Computed values

According to DD-RSH-CAM, Zr on In's site in InAlP2 (space group P-4m2) (remark: a lower state may be missing; a further charge may be stable; this method missed its lab check) has a maximum stable charge state of 1 e.